The Cr_Hf defect in monoclinic HfO2 (charge -1, spin 3/2, about C1 symmetry) was studied in HSE, where its net spin on all the Cr atoms equals 2.89 electrons, its net spin on all the Hf atoms equals 0.02 electrons and its net spin on all the O atoms equals 0.09 electrons.